Within r2SCAN meta-GGA, the Zn_Cd defect (site 2 of 2) in Hg2Cd2MgTe5 [Cm] (1 out of 6) is found to have an a-axis length of 7.990 Å, a lattice constant b of 4.614 Å, a lattice constant c of 18.94 Å, a mean distance between the dopant and its 4 nearest neighbours of 2.679 Å and an atomic volume change ΔΩ/Ω_0 of -1.359 %.
Pb3Hg3SeTe4S [Cm] was studied in r2SCAN meta-GGA, where its enthalpy of formation equals -0.26 eV atom⁻¹.